When a free-standing (011) film of 6 cation layers cut from polar orthorhombic (Pca21) HfO2 (polar axis c, 1×2 cell, with 1 × (O²⁻ added on the positive face and O²⁻ taken off on the negative face) per 74 Å² cell) is calculated with one-shot HSE06 on r2SCAN+rVV10 orbitals and geometries (remark: not checked against measurements; the bare film is only metastable), the reaction energy ΔEr for placing charges on the bare slab's two surfaces (per pair, exothermic if negative) is -1.942 eV and the ionization energy shift with respect to the bare film (referenced to the bulk band edge, average of both faces) is -0.04 eV.

We ran r2SCAN+rVV10 on an unsupported (101) nanosheet comprising 8 cationic layers of orthorhombic Pca21-ZrO2 (polar axis c, 1×2 cell, with 3 × (F⁻ added on the positive face and O replaced by F on the negative face) per 74 Å² cell) (remark: not checked against measurements; includes the effect of the field from its faces' net charge; the bare film is only metastable) and found that its energy change relative to the clean slab per surface charge pair added, with HF uptake and H2O release (negative if favourable) is -3.587 eV.

When a free-standing Hf0.5Zr0.5O2 slab (parent phase: tetragonal P42/nmc, orientation: (001), cation layers: 6) (indexed on a 3.6 × 3.6 × 5.2 Å cell, Hf and Zr in alternate planes, with 2 HCl taken up on each face per 26 Å² cell) is calculated with r2SCAN on r2SCAN+rVV10 geometries (remark: not checked against measurements; the bare film is only metastable), the binding energy per adsorbed HCl relative to the pristine film (negative for favorable binding) is -1.264 eV.